First-principles data

GGA-PBEsol predicts that orthorhombic Au2CaSiS4 (I222, no. 23) (remark: doubtful: it relaxed to a cell whose proportions differ from the given one's by over 8%) has a ΔEf of -0.77 eV per atom.
GGA-PBEsol predicts that AuNi5 (C2/m) (at 16 GPa) has a magnetic moment per atom of 0.47 μB/atom.
GGA-PBEsol predicts that SnHg3Se4 (I-42m) has a ΔEf of -0.16 eV per atom.
HSE predicts that β-GaAgO2 has an absorption edge at α = 10 μm⁻¹ of 3.611 eV, a reflectance R at λ = 589 nm of 15.78 %, a refractive index at 589 nm of 2.292, an extinction coefficient κ (λ = 589 nm) of 0.220, a refractive index at 193 nm of 2.002 and an extinction coefficient κ (λ = 193 nm) of 0.553.
PET-MAD-S 1.6 (machine-learned potential) gives orthorhombic Si2CP4 (Aea2, no. 41) an atomic volume of 21.2 Å³ per atom.
TPSS predicts that cubic perovskite SrNbO3 (Pm-3m) (+2% biaxial strain in the (001) plane) has a theoretical VBM–CBM gap of 0.00 eV.
HSE gives tetragonal NiPt2Co3Pd2 (I-4m2, no. 119) a theoretical VBM–CBM gap of 0.00 eV.
r²SCAN gives tetragonal Au3Pd4Cr (I4/mmm, no. 139) a N(E) within ~0.2 eV of EF of 0.620 states/eV per atom, a spin polarization near the Fermi level of 52.01 % and a maximum local spin moment of 3.568 μB.
PBEsol+SOC gives tetragonal Cu8Pd (I4/mmm, no. 139) (remark: doubtful: the k-mesh, or the interpolation on it, may be too coarse) a N(E) within ~0.2 eV of EF of 0.303 states/eV per atom.
HSE06+D3(BJ) gives C12H4F4Cl2O2 (P-1) (at 3 GPa) a theoretical smallest direct gap of 2.238 eV.
LDA predicts that rhombohedral OsLiBr6 (R-3m, no. 166) (pressure: 1 GPa) has a N(E) within ~0.2 eV of EF of 1.027 states/eV per atom, a spin polarization near the Fermi level of 9.59 % and a maximum local spin moment of 0.783 μB.
MACE-MPA-0 (machine-learned potential) predicts that rhombohedral Al4CuLaGe2 (R-3m, no. 166) (remark: without LO-TO splitting) has a top zone-centre optical mode of 279 1/cm.
r²SCAN gives tetragonal LaGeBi2 (P4/mmm, no. 123) a lattice constant a of 4.749 angstrom, a cell parameter along the c axis of 5.029 angstrom, a density ρ of 9.217 g/cm3 and a ⟨dNN⟩ of 3.358 angstrom.
r²SCAN gives orthorhombic MoTiHf4 (Amm2, no. 38) a longest center-to-vertex distance in the Mo coordination polyhedron of 2.943 angstrom.
HSE predicts that trigonal SnLi2F6 (P321, no. 150) (+2% biaxial (10-10) strain at constant perpendicular cell length) (remark: doubtful) has a hole conductivity effective mass (directional harmonic mean) of 6.634 m₀.
HSE gives triclinic In2AuCuPd6 (P-1, no. 2) (+0.8% isotropic strain within the (001) plane) a theoretical VBM–CBM gap of 0.00 eV.